1. ordered MoTe0.75S1.25 [Cm], -0.5% biaxial strain in the (100) plane: GLLB-SC hole mass (harmonic mean over directions) 2.262 m_e